Relaxed structures from a DFT study of Ga at the coincidence interface of Cu(111) with O-terminated α-quartz SiO2(0001)

They can include metastable forms and reference structures, such as a clean host or a free molecule. Learned potentials proposed many of the starting structures, and made any amorphous part.

A periodic cell (Cu86GaO36Si15), relaxed in r2SCAN with the first 21 atoms held:
138
Lattice="7.585 4.3792 0 -7.585 4.3792 0 0.9284 1.6236 25.1475" pbc="T T T"
Si -5.202 5.273 21.644
Si -0.145 5.273 21.644
Si 4.911 5.273 21.644
O -0.626 3.957 22.442
O 4.431 3.957 22.442
O 1.903 8.336 22.442
O -5.014 6.44 22.781
O 0.042 6.44 22.781
O 5.099 6.44 22.781
Cu -2.304 3.803 23.806
Cu 2.752 3.803 23.806
Cu 0.224 8.182 23.806
Cu 0.218 3.717 24.172
Cu -6.228 5.935 24.248
Cu -3.625 5.899 24.156
Cu -1.172 5.935 24.248
Cu 1.432 5.899 24.156
Cu 3.885 5.936 24.248
Cu 6.489 5.899 24.156
Cu -2.31 8.096 24.172
Cu 2.747 8.097 24.172
Cu -2.051 1.423 0.998
Cu 0.51 1.44 1.011
Cu -3.321 3.583 0.987
Cu 1.735 3.585 0.987
Cu -4.579 5.803 0.997
Cu -2.019 5.819 1.011
Cu 0.477 5.803 1
Cu 3.036 5.818 1.013
Cu -0.793 7.964 0.986
Cu -5.829 3.594 1.067
Cu -0.775 3.595 1.068
Cu 4.284 3.595 1.065
Cu -2.054 2.892 3.078
Cu 0.492 2.898 3.093
Cu 3.003 2.897 3.072
Cu -5.831 5.09 3.073
Cu -3.308 5.083 3.058
Cu -0.779 5.09 3.073
Cu 1.746 5.085 3.063
Cu 4.279 5.089 3.071
Cu 6.808 5.086 3.059
Cu -2.033 7.276 3.09
Cu 0.474 7.278 3.074
Cu 3.021 7.274 3.095
Cu -0.785 2.183 5.131
Cu 1.751 2.189 5.139
Cu -4.57 4.374 5.14
Cu -2.05 4.366 5.124
Cu 0.476 4.38 5.144
Cu 3.001 4.379 5.121
Cu 5.543 4.38 5.131
Cu -3.313 6.562 5.116
Cu -0.777 6.563 5.14
Cu 1.736 6.566 5.128
Cu 4.276 6.557 5.146
Cu 0.489 8.76 5.125
Cu 4.259 3.668 7.149
Cu 0.489 1.481 7.181
Cu -3.307 3.644 7.213
Cu -0.797 3.651 7.196
Cu 1.734 3.676 7.206
Cu -2.05 5.834 7.153
Cu -4.572 5.854 7.197
Cu 0.477 5.855 7.227
Cu 2.985 5.854 7.179
Cu 5.54 5.853 7.214
Cu 1.747 8.043 7.192
Cu -0.758 8.054 7.179
Cu -2.048 7.324 9.118
Cu 0.457 2.951 9.245
Cu 3.004 2.975 9.241
Cu -5.863 5.134 9.236
Cu -3.3 5.128 9.24
Cu -0.818 5.113 9.236
Cu 4.218 5.146 9.2
Cu -2.03 2.939 9.346
Cu 1.744 5.162 9.329
Cu 6.834 5.162 9.267
Cu 0.509 7.341 9.3
Cu 2.991 7.313 9.251
Cu 5.468 4.441 11.082
Cu 1.732 2.195 11.199
Cu -4.625 4.436 11.189
Cu 0.427 4.428 11.239
Cu -3.297 6.63 11.215
Cu -0.82 6.584 11.159
Cu 4.245 6.579 11.256
Cu -2.08 4.43 11.407
Cu 2.976 4.38 11.416
Cu 0.455 8.774 11.418
Cu -0.793 2.225 11.507
Cu 1.731 6.611 11.515
Ga -1.789 7.784 13.094
Cu 1.103 3.275 13.326
O -2.644 4.645 13.303
Cu 3.547 7.844 13.338
O 2.698 4.146 13.415
O -0.089 8.461 13.51
O -0.413 2.294 13.579
O 2.151 6.698 13.582
Si 2.623 5.401 14.442
Si 7.598 5.379 14.478
O -2.615 7.067 14.506
Si -2.443 5.481 14.684
O -6.056 5.603 15.042
O 4.102 5.7 15.055
O -0.927 5.219 15.167
O -3.569 4.923 15.713
O 1.618 5.034 15.67
O 6.595 5.137 15.72
Si -5.031 5.326 16.282
Si 5.111 5.405 16.297
Si 0.159 5.215 16.352
O 4.599 4.137 17.135
O 2.015 8.442 17.108
O 0.133 6.584 17.208
O -4.903 6.654 17.182
O 5.197 6.721 17.22
O -0.228 3.959 17.282
Si -1.446 3.295 18.119
Si 3.56 3.317 18.055
Si 0.996 7.646 18.072
O -2.435 4.421 18.713
O 2.532 4.354 18.738
O -0.016 8.697 18.756
O -3.168 6.911 19.171
O 1.883 6.88 19.18
O -0.727 2.451 19.282
Si -2.66 5.541 19.857
Si 2.388 5.507 19.862
Si 7.425 5.458 19.897
O -6.295 5.739 20.545
O 3.835 5.758 20.535
O -1.233 5.794 20.566
O -3.77 5.032 20.913
O 1.293 5.02 20.941
O 6.359 4.955 20.992

A periodic cell (Cu86GaO36Si15), relaxed in r2SCAN with the first 21 atoms held:
138
Lattice="7.585 4.3792 0 -7.585 4.3792 0 0.9284 1.6236 25.1475" pbc="T T T"
Si -5.202 5.273 21.644
Si -0.145 5.273 21.644
Si 4.911 5.273 21.644
O -0.626 3.957 22.442
O 4.431 3.957 22.442
O 1.903 8.336 22.442
O -5.014 6.44 22.781
O 0.042 6.44 22.781
O 5.099 6.44 22.781
Cu -2.304 3.803 23.806
Cu 2.752 3.803 23.806
Cu 0.224 8.182 23.806
Cu 0.218 3.717 24.172
Cu -6.228 5.935 24.248
Cu -3.625 5.899 24.156
Cu -1.172 5.935 24.248
Cu 1.432 5.899 24.156
Cu 3.885 5.936 24.248
Cu 6.489 5.899 24.156
Cu -2.31 8.096 24.172
Cu 2.747 8.097 24.172
Cu -2.047 1.411 1.005
Cu 0.51 1.428 1.018
Cu -3.319 3.57 0.99
Cu 1.737 3.572 0.99
Cu -4.575 5.789 1.006
Cu -2.018 5.807 1.02
Cu 0.482 5.789 1.006
Cu 3.04 5.807 1.019
Cu -0.79 7.951 0.989
Cu -5.827 3.582 1.073
Cu -0.771 3.583 1.073
Cu 4.287 3.582 1.073
Cu -2.048 2.872 3.086
Cu 0.498 2.874 3.104
Cu 3.007 2.872 3.085
Cu -5.829 5.067 3.083
Cu -3.303 5.06 3.072
Cu -0.772 5.069 3.084
Cu 1.755 5.061 3.072
Cu 4.286 5.067 3.084
Cu 6.811 5.061 3.071
Cu -2.029 7.254 3.105
Cu 0.479 7.252 3.085
Cu 3.026 7.253 3.105
Cu -0.78 2.149 5.143
Cu -2.041 4.343 5.139
Cu 3.017 4.342 5.138
Cu -3.305 6.531 5.137
Cu 1.746 6.53 5.144
Cu 0.486 8.721 5.142
Cu 1.755 2.149 5.16
Cu -4.57 4.344 5.154
Cu 0.49 4.345 5.153
Cu 5.55 4.345 5.158
Cu -0.77 6.533 5.165
Cu 4.285 6.53 5.158
Cu 0.484 1.424 7.203
Cu -3.295 3.622 7.221
Cu -0.78 3.615 7.197
Cu 1.765 3.619 7.22
Cu 4.281 3.617 7.198
Cu -4.548 5.815 7.217
Cu -2.038 5.803 7.198
Cu 0.494 5.8 7.236
Cu 3.015 5.801 7.193
Cu 5.545 5.811 7.236
Cu -0.764 8.001 7.242
Cu 1.747 7.991 7.205
Cu 0.475 2.895 9.231
Cu -5.828 5.085 9.211
Cu -2.063 7.259 9.239
Cu 3.009 7.26 9.23
Cu -2.026 2.905 9.319
Cu 3.037 2.902 9.322
Cu -3.287 5.097 9.318
Cu -0.81 5.063 9.259
Cu 1.77 5.09 9.314
Cu 4.247 5.066 9.254
Cu 6.819 5.106 9.315
Cu 0.508 7.264 9.318
Cu 1.714 2.113 11.215
Cu -4.628 4.357 11.215
Cu 0.431 4.357 11.213
Cu 5.493 4.354 11.217
Cu -0.814 6.508 11.229
Cu 4.246 6.499 11.214
Cu -2.085 4.33 11.438
Cu 2.973 4.327 11.432
Cu -0.801 2.164 11.452
Cu -3.33 6.541 11.461
Cu 1.728 6.536 11.453
Ga 0.466 8.706 11.546
Cu 1.052 3.246 13.305
Cu 3.577 7.618 13.304
O -2.439 4.142 13.434
O 2.608 4.175 13.423
Cu -1.56 7.624 13.353
O -0.501 2.315 13.513
O -3.099 6.669 13.513
O 2.007 6.713 13.508
O 0.03 8.527 13.484
Si -2.676 5.398 14.421
Si 2.383 5.428 14.417
Si 7.44 5.44 14.461
O 1.248 1.383 15.222
O -1.3 5.785 15.201
O 3.757 5.78 15.214
O -3.817 5.015 15.509
O 1.222 5.05 15.484
O 6.283 5.072 15.526
Si -5.205 5.296 16.284
Si -0.169 5.314 16.262
Si 4.879 5.325 16.287
O -0.627 3.926 16.943
O 4.437 3.932 16.963
O 1.917 8.294 16.968
O -5.019 6.478 17.359
O 0.019 6.486 17.35
O 5.059 6.5 17.37
Si -1.566 3.222 18.064
Si 3.495 3.215 18.07
Si 0.96 7.588 18.069
O -2.506 4.344 18.736
O 2.539 4.328 18.735
O 0.013 8.71 18.733
O -0.611 2.497 19.14
O -3.14 6.884 19.159
O 1.902 6.868 19.158
Si 7.448 5.5 19.849
Si -2.663 5.505 19.856
Si 2.389 5.492 19.855
O -6.287 5.753 20.538
O -1.228 5.761 20.542
O 3.824 5.752 20.54
O -3.769 5.028 20.924
O 1.288 5.018 20.928
O 6.342 5.032 20.92

A periodic cell (Cu86GaO36Si15), relaxed in r2SCAN with the first 21 atoms held:
138
Lattice="7.585 4.3792 0 -7.585 4.3792 0 0.9284 1.6236 25.1475" pbc="T T T"
Si -5.202 5.273 21.644
Si -0.145 5.273 21.644
Si 4.911 5.273 21.644
O -0.626 3.957 22.442
O 4.431 3.957 22.442
O 1.903 8.336 22.442
O -5.014 6.44 22.781
O 0.042 6.44 22.781
O 5.099 6.44 22.781
Cu -2.304 3.803 23.806
Cu 2.752 3.803 23.806
Cu 0.224 8.182 23.806
Cu 0.218 3.717 24.172
Cu -6.228 5.935 24.248
Cu -3.625 5.899 24.156
Cu -1.172 5.935 24.248
Cu 1.432 5.899 24.156
Cu 3.885 5.936 24.248
Cu 6.489 5.899 24.156
Cu -2.31 8.096 24.172
Cu 2.747 8.097 24.172
Cu -2.054 1.404 1.006
Cu 0.502 1.422 1.02
Cu -3.326 3.563 0.985
Cu 1.731 3.565 0.986
Cu -4.583 5.783 1.006
Cu -2.025 5.801 1.022
Cu 0.474 5.784 1.007
Cu 3.03 5.801 1.022
Cu -0.798 7.944 0.985
Cu -5.834 3.577 1.074
Cu -0.778 3.576 1.072
Cu 4.279 3.576 1.073
Cu -2.063 2.863 3.083
Cu 0.484 2.864 3.104
Cu 2.994 2.862 3.084
Cu -3.316 5.048 3.07
Cu 1.74 5.049 3.071
Cu 6.797 5.048 3.069
Cu -5.844 5.058 3.084
Cu -0.786 5.056 3.084
Cu 4.271 5.057 3.084
Cu -2.043 7.243 3.106
Cu 0.464 7.242 3.084
Cu 3.014 7.242 3.106
Cu -0.802 2.135 5.137
Cu -4.591 4.332 5.149
Cu -2.061 4.326 5.142
Cu 2.996 4.328 5.14
Cu -3.329 6.513 5.138
Cu 1.726 6.515 5.138
Cu 0.464 8.708 5.143
Cu 1.735 2.138 5.161
Cu 0.47 4.33 5.157
Cu 5.528 4.332 5.157
Cu -0.791 6.512 5.158
Cu 4.267 6.515 5.163
Cu 0.459 1.408 7.197
Cu -3.335 3.609 7.215
Cu -0.806 3.596 7.198
Cu 1.743 3.607 7.224
Cu 4.254 3.594 7.195
Cu -4.591 5.794 7.233
Cu -2.069 5.785 7.198
Cu 0.47 5.787 7.237
Cu 2.986 5.787 7.195
Cu 5.526 5.791 7.24
Cu -0.793 7.968 7.22
Cu 1.72 7.975 7.199
Cu 0.449 2.872 9.219
Cu -5.891 5.045 9.245
Cu 4.213 5.041 9.243
Cu -2.089 7.241 9.247
Cu 2.964 7.244 9.243
Cu -2.077 2.894 9.282
Cu 3.005 2.882 9.326
Cu -3.329 5.084 9.315
Cu -0.835 5.051 9.251
Cu 1.739 5.077 9.329
Cu 6.796 5.054 9.285
Cu 0.478 7.248 9.324
Cu 1.67 2.104 11.213
Cu -4.661 4.341 11.215
Cu 0.399 4.319 11.227
Cu 5.459 4.34 11.219
Cu -0.838 6.477 11.219
Cu 4.211 6.479 11.214
Cu -2.121 4.305 11.421
Cu 2.94 4.305 11.441
Cu 0.405 8.687 11.428
Cu -3.361 6.52 11.459
Cu 1.694 6.519 11.469
Ga -0.877 2.132 11.591
Cu -1.48 7.616 13.311
Cu 3.568 7.626 13.305
Cu 1.115 3.237 13.352
O -2.434 4.127 13.442
O 2.673 4.159 13.451
O -3.024 6.666 13.486
O 2.02 6.689 13.505
O 0.085 8.528 13.456
O -0.467 2.311 13.552
Si -2.632 5.401 14.415
Si 2.429 5.422 14.426
Si 7.486 5.389 14.465
O -6.296 5.763 15.213
O -1.243 5.766 15.18
O 3.806 5.795 15.209
O 1.276 5.043 15.505
O -3.772 5.055 15.516
O 6.329 5.058 15.541
Si -5.165 5.316 16.286
Si -0.123 5.323 16.263
Si 4.922 5.334 16.288
O -0.586 3.95 16.968
O 4.462 3.953 16.976
O 1.96 8.318 16.981
O 0.05 6.519 17.327
O -5.003 6.507 17.354
O 5.097 6.521 17.358
Si -1.544 3.245 18.07
Si 3.509 3.24 18.074
Si 0.982 7.615 18.065
O -2.5 4.363 18.726
O 2.545 4.352 18.729
O 0.025 8.736 18.718
O -0.609 2.518 19.162
O -3.139 6.901 19.17
O 1.901 6.887 19.169
Si 7.448 5.51 19.85
Si -2.663 5.516 19.856
Si 2.388 5.507 19.858
O -6.289 5.757 20.544
O -1.229 5.765 20.545
O 3.822 5.761 20.546
O -3.771 5.029 20.918
O 1.286 5.021 20.924
O 6.339 5.029 20.912

A periodic cell (Cu87GaO36Si15), relaxed in r2SCAN with the first 21 atoms held:
139
Lattice="7.585 4.3792 0 -7.585 4.3792 0 0.9284 1.6236 25.1475" pbc="T T T"
Si -5.202 5.273 21.644
Si -0.145 5.273 21.644
Si 4.911 5.273 21.644
O -0.626 3.957 22.442
O 4.431 3.957 22.442
O 1.903 8.336 22.442
O -5.014 6.44 22.781
O 0.042 6.44 22.781
O 5.099 6.44 22.781
Cu -2.304 3.803 23.806
Cu 2.752 3.803 23.806
Cu 0.224 8.182 23.806
Cu 0.218 3.717 24.172
Cu -6.228 5.935 24.248
Cu -3.625 5.899 24.156
Cu -1.172 5.935 24.248
Cu 1.432 5.899 24.156
Cu 3.885 5.936 24.248
Cu 6.489 5.899 24.156
Cu -2.31 8.096 24.172
Cu 2.747 8.097 24.172
Cu -2.045 1.41 0.994
Cu 0.516 1.426 1.004
Cu -3.316 3.569 0.979
Cu 1.741 3.567 0.979
Cu -4.57 5.787 0.994
Cu -2.011 5.808 1.006
Cu 0.486 5.786 0.993
Cu 3.044 5.809 1.002
Cu -0.79 7.949 0.977
Cu -5.823 3.58 1.056
Cu -0.766 3.58 1.059
Cu 4.29 3.581 1.06
Cu -3.291 5.059 3.05
Cu 1.763 5.053 3.044
Cu 6.814 5.059 3.044
Cu -2.042 2.872 3.063
Cu 0.504 2.863 3.079
Cu 3.016 2.867 3.062
Cu -5.822 5.061 3.054
Cu -0.765 5.062 3.059
Cu 4.285 5.068 3.054
Cu 0.481 7.248 3.05
Cu -2.026 7.251 3.082
Cu 3.033 7.251 3.076
Cu -0.775 2.145 5.113
Cu 1.772 2.132 5.12
Cu -4.548 4.343 5.109
Cu -2.023 4.34 5.12
Cu 0.502 4.322 5.108
Cu 3.025 4.328 5.109
Cu 5.538 4.35 5.106
Cu -3.291 6.525 5.12
Cu -0.767 6.522 5.116
Cu 1.751 6.521 5.085
Cu 4.29 6.532 5.119
Cu 0.491 8.715 5.092
Cu 0.496 1.416 7.146
Cu 0.494 5.769 7.138
Cu 3.016 5.796 7.126
Cu -0.797 8.005 7.129
Cu 1.767 7.994 7.109
Cu -3.268 3.631 7.18
Cu -0.757 3.604 7.184
Cu 1.775 3.575 7.171
Cu 4.287 3.609 7.183
Cu -4.526 5.8 7.195
Cu -2.022 5.8 7.189
Cu 5.535 5.821 7.185
Cu 0.468 7.256 9.075
Cu 3.04 7.282 9.128
Cu 0.49 2.853 9.234
Cu 1.762 5.025 9.168
Cu -5.804 5.07 9.158
Cu 4.236 5.078 9.202
Cu 6.795 5.106 9.184
Cu -2.037 7.252 9.24
Cu -1.996 2.907 9.295
Cu 3.065 2.886 9.304
Cu -3.266 5.091 9.335
Cu -0.784 5.07 9.256
Cu 1.771 6.519 11.035
Cu 5.527 4.389 11.143
Cu 0.479 8.73 11.085
Cu 1.777 2.105 11.198
Cu -4.623 4.315 11.243
Cu 0.478 4.349 11.194
Cu 4.269 6.517 11.174
Cu -0.738 6.553 11.26
Cu -2.038 4.318 11.431
Cu 3.013 4.361 11.402
Cu -0.747 2.115 11.463
Cu -3.28 6.549 11.49
Ga 0.89 7.354 13.004
Cu 1.111 3.24 13.296
Cu 3.747 7.563 13.327
Cu -1.797 7.8 13.307
O -2.247 4.105 13.426
O 2.54 4.377 13.388
O -0.317 2.112 13.503
O -3.158 6.573 13.587
O 2.21 6.888 14.228
O -0.168 8.319 14.165
Si -2.52 5.346 14.432
Si 2.539 5.348 14.667
Si 7.582 5.462 14.7
O -1.087 5.722 15.129
O -6.063 5.73 15.183
O 4.028 5.446 15.274
O -3.571 4.916 15.606
O 1.389 4.886 15.707
O 6.57 5.516 15.95
Si -4.971 5.313 16.314
Si -0.06 5.308 16.319
Si 5.068 5.395 16.509
O -0.631 4 17.055
O 2.055 8.408 17.101
O 4.776 4.007 17.267
O -4.772 6.589 17.276
O 0.125 6.578 17.293
O 4.905 6.662 17.488
Si -1.615 3.317 18.143
Si 1.015 7.669 18.094
Si 3.611 3.304 18.151
O 2.563 4.416 18.677
O 0.019 8.767 18.727
O -2.528 4.48 18.767
O -0.673 2.538 19.202
O 1.88 6.922 19.227
O -3.233 6.968 19.383
Si 2.384 5.524 19.857
Si 7.441 5.533 19.863
Si -2.681 5.566 19.947
O -6.276 5.771 20.532
O 3.82 5.757 20.549
O -1.225 5.809 20.574
O 1.278 5.001 20.907
O 6.351 5.029 20.935
O -3.746 4.988 20.999

A periodic cell (Cu87GaO36Si15), relaxed in r2SCAN with the first 21 atoms held:
139
Lattice="7.585 4.3792 0 -7.585 4.3792 0 0.9284 1.6236 25.1475" pbc="T T T"
Si -5.202 5.273 21.644
Si -0.145 5.273 21.644
Si 4.911 5.273 21.644
O -0.626 3.957 22.442
O 4.431 3.957 22.442
O 1.903 8.336 22.442
O -5.014 6.44 22.781
O 0.042 6.44 22.781
O 5.099 6.44 22.781
Cu -2.304 3.803 23.806
Cu 2.752 3.803 23.806
Cu 0.224 8.182 23.806
Cu 0.218 3.717 24.172
Cu -6.228 5.935 24.248
Cu -3.625 5.899 24.156
Cu -1.172 5.935 24.248
Cu 1.432 5.899 24.156
Cu 3.885 5.936 24.248
Cu 6.489 5.899 24.156
Cu -2.31 8.096 24.172
Cu 2.747 8.097 24.172
Cu -2.054 1.402 0.994
Cu 0.507 1.418 1.008
Cu -3.324 3.562 0.976
Cu 1.733 3.559 0.978
Cu -4.578 5.779 0.995
Cu -2.023 5.799 1.01
Cu 0.476 5.779 0.991
Cu 3.034 5.802 1.006
Cu -0.796 7.94 0.973
Cu -5.831 3.573 1.057
Cu -0.775 3.571 1.058
Cu 4.281 3.575 1.058
Cu 1.744 5.041 3.044
Cu 6.798 5.043 3.042
Cu 0.466 7.234 3.049
Cu -2.059 2.859 3.061
Cu 0.489 2.85 3.08
Cu 3.001 2.855 3.063
Cu -5.836 5.049 3.057
Cu -3.308 5.044 3.053
Cu -0.781 5.047 3.058
Cu 4.268 5.055 3.058
Cu -2.043 7.239 3.078
Cu 3.017 7.239 3.079
Cu -0.8 2.121 5.104
Cu 1.75 2.117 5.125
Cu -4.571 4.326 5.119
Cu -2.047 4.317 5.119
Cu 0.478 4.303 5.111
Cu 2.996 4.316 5.111
Cu 5.516 4.331 5.107
Cu -3.315 6.508 5.115
Cu -0.791 6.501 5.109
Cu 1.729 6.506 5.087
Cu 4.267 6.515 5.125
Cu 0.471 8.696 5.089
Cu 0.468 1.39 7.139
Cu 0.468 5.749 7.134
Cu 2.981 5.781 7.137
Cu -0.819 7.977 7.124
Cu 1.738 7.973 7.118
Cu -3.3 3.607 7.195
Cu -0.789 3.564 7.173
Cu 1.742 3.56 7.187
Cu 4.246 3.59 7.169
Cu -4.558 5.783 7.204
Cu -2.056 5.771 7.173
Cu 5.505 5.794 7.19
Cu 0.448 7.226 9.084
Cu 0.462 2.806 9.231
Cu -5.847 5.041 9.169
Cu -0.817 5.009 9.195
Cu 1.729 5.017 9.198
Cu 4.191 5.052 9.198
Cu 6.77 5.073 9.185
Cu -2.086 7.234 9.186
Cu 2.991 7.261 9.154
Cu -2.04 2.879 9.308
Cu 3.018 2.864 9.331
Cu -3.302 5.068 9.351
Cu 5.46 4.362 11.119
Cu -0.784 6.457 11.111
Cu 1.684 6.504 11.117
Cu 0.387 8.643 11.122
Cu 1.73 2.048 11.234
Cu 0.431 4.293 11.163
Cu 4.212 6.491 11.175
Cu -4.618 4.302 11.27
Cu -0.823 2.079 11.434
Cu 2.93 4.348 11.44
Cu -2.067 4.308 11.479
Cu -3.306 6.561 11.454
Cu -1.226 7.716 13.083
Ga 1.523 8.048 13.087
Cu 1.055 3.231 13.297
O -0.361 2.082 13.435
O 2.498 4.348 13.439
O -2.92 6.917 13.416
Cu 4.194 7.471 13.386
O -2.118 4.412 13.557
O 2.551 6.895 14.118
O 0.174 8.361 14.332
Si -2.748 5.653 14.404
Si 2.281 5.388 14.651
Si 7.337 5.509 14.73
O 0.752 5.221 15.148
O -4.21 5.268 15.061
O 5.88 5.37 15.383
O -1.733 6.014 15.621
O 0.918 1.685 15.714
O 3.301 5.224 15.879
Si -5.248 5.502 16.293
Si -0.363 5.486 16.294
Si 4.765 5.352 16.537
O -0.633 4.072 17.029
O 2.072 8.472 17.035
O -4.683 6.63 17.274
O 0.168 6.612 17.304
O 4.95 6.707 17.381
O 4.873 4.053 17.478
Si -1.599 3.34 18.101
Si 1.068 7.71 18.063
Si 3.638 3.315 18.227
O 2.553 4.409 18.712
O 0.075 8.808 18.704
O -2.534 4.47 18.762
O -0.665 2.548 19.157
O 1.947 6.959 19.185
O -3.289 6.934 19.471
Si 7.447 5.555 19.848
Si 2.391 5.554 19.852
Si -2.694 5.528 19.967
O -6.278 5.792 20.542
O -1.236 5.79 20.579
O 3.824 5.771 20.554
O 1.277 5.049 20.901
O 6.346 5.045 20.91
O -3.747 4.931 21.021

A periodic cell (Cu86GaO36Si15), relaxed in r2SCAN with the first 21 atoms held:
138
Lattice="7.585 4.3792 0 -7.585 4.3792 0 0.9284 1.6236 25.1475" pbc="T T T"
Si -5.202 5.273 21.644
Si -0.145 5.273 21.644
Si 4.911 5.273 21.644
O -0.626 3.957 22.442
O 4.431 3.957 22.442
O 1.903 8.336 22.442
O -5.014 6.44 22.781
O 0.042 6.44 22.781
O 5.099 6.44 22.781
Cu -2.304 3.803 23.806
Cu 2.752 3.803 23.806
Cu 0.224 8.182 23.806
Cu 0.218 3.717 24.172
Cu -6.228 5.935 24.248
Cu -3.625 5.899 24.156
Cu -1.172 5.935 24.248
Cu 1.432 5.899 24.156
Cu 3.885 5.936 24.248
Cu 6.489 5.899 24.156
Cu -2.31 8.096 24.172
Cu 2.747 8.097 24.172
Cu -2.051 1.408 1.008
Cu 0.507 1.426 1.02
Cu -3.323 3.568 0.987
Cu 1.735 3.568 0.989
Cu -4.579 5.786 1.007
Cu -2.022 5.805 1.019
Cu 0.477 5.786 1.007
Cu 3.034 5.804 1.02
Cu -0.794 7.947 0.99
Cu -5.83 3.579 1.073
Cu -0.774 3.579 1.075
Cu 4.282 3.58 1.073
Cu -2.06 2.869 3.084
Cu 0.491 2.868 3.107
Cu 3 2.868 3.086
Cu -5.837 5.062 3.084
Cu -3.31 5.055 3.071
Cu -0.782 5.062 3.085
Cu 1.746 5.054 3.072
Cu 4.276 5.063 3.086
Cu 6.803 5.056 3.072
Cu -2.039 7.248 3.108
Cu 0.472 7.247 3.085
Cu 3.018 7.247 3.105
Cu -0.796 2.146 5.138
Cu -2.055 4.335 5.145
Cu 3.003 4.334 5.142
Cu -3.321 6.52 5.146
Cu 1.738 6.521 5.143
Cu 0.476 8.714 5.143
Cu 1.747 2.142 5.163
Cu -4.579 4.338 5.153
Cu 0.476 4.339 5.155
Cu 5.535 4.34 5.156
Cu -0.782 6.524 5.16
Cu 4.271 6.523 5.163
Cu 0.459 1.422 7.187
Cu -3.312 3.61 7.229
Cu -0.795 3.609 7.204
Cu 1.743 3.61 7.225
Cu 4.265 3.604 7.2
Cu -4.577 5.796 7.241
Cu -2.049 5.797 7.2
Cu 0.482 5.798 7.236
Cu 3.001 5.789 7.202
Cu 5.53 5.8 7.239
Cu -0.783 7.992 7.229
Cu 1.736 7.983 7.198
Cu 0.453 2.876 9.244
Cu -5.903 5.065 9.226
Cu -2.071 7.255 9.247
Cu 2.982 7.251 9.241
Cu -2.034 2.888 9.321
Cu 3.017 2.895 9.314
Cu -3.294 5.088 9.309
Cu -0.813 5.058 9.26
Cu 1.752 5.082 9.319
Cu 4.234 5.053 9.259
Cu 6.799 5.088 9.319
Cu 0.483 7.264 9.317
Cu 1.698 2.13 11.222
Cu 0.427 4.346 11.223
Cu 5.48 4.346 11.225
Ga -4.648 4.385 11.246
Cu -0.819 6.492 11.223
Cu 4.242 6.485 11.221
Cu -2.075 4.32 11.449
Cu 2.966 4.32 11.438
Cu 0.425 8.697 11.442
Cu -0.814 2.151 11.461
Cu -3.327 6.542 11.473
Cu 1.714 6.517 11.466
Cu 1.052 3.237 13.318
Cu -1.484 7.611 13.316
Cu 3.609 7.601 13.342
O 2.618 4.142 13.434
O 0.084 8.51 13.438
O -0.495 2.293 13.488
O -2.407 4.135 13.468
O -3.032 6.676 13.51
O 2.034 6.684 13.51
Si -2.635 5.408 14.435
Si 2.41 5.403 14.422
Si 7.469 5.401 14.416
O -6.314 5.759 15.186
O -1.259 5.785 15.213
O 3.798 5.768 15.191
O -3.792 5.045 15.513
O 1.262 5.04 15.508
O 6.32 5.055 15.506
Si -5.192 5.319 16.268
Si -0.131 5.318 16.277
Si 4.922 5.32 16.268
O -0.593 3.938 16.968
O 4.465 3.942 16.966
O 1.937 8.323 16.972
O -5.022 6.513 17.334
O 5.093 6.508 17.34
O 0.052 6.5 17.352
Si -1.553 3.228 18.064
Si 3.504 3.231 18.06
Si 0.982 7.61 18.069
O -2.506 4.343 18.73
O 2.551 4.347 18.727
O 0.022 8.721 18.732
O -0.618 2.502 19.156
O -3.147 6.881 19.152
O 1.92 6.889 19.163
Si -2.665 5.504 19.851
Si 2.393 5.505 19.852
Si 7.448 5.503 19.853
O -6.29 5.759 20.545
O -1.233 5.759 20.545
O 3.825 5.757 20.544
O -3.771 5.027 20.92
O 1.285 5.026 20.919
O 6.343 5.025 20.922
